DFT results

monoclinic Rb2Ga2Se3 (rubidium gallium selenide) in C2/m / hybrid DFT (HSE06) / calculated bandgap energy 2.01 eV
orthorhombic UPu2S5 (uranium plutonium sulfide) in Pnma / DFT (r2SCAN) / D_calc 8.34 g/cm3
cubic YMgIrPd intermetallic in F-43m / DFT (r2SCAN) / colour parameter L* 82 / a* (CIELAB colour) 0.00 / yellowness (b*) 10 / CIELAB chroma 10
tetragonal ZrWAl6 intermetallic in P4/mmm / DFT (r2SCAN) / modulus of rigidity 99.5 GPa / elastic modulus 239 GPa / Poisson ratio 0.20 / D_calc 5.67 g/cm3 / bulk modulus of elasticity 132 GPa / universal anisotropy factor AU 0.61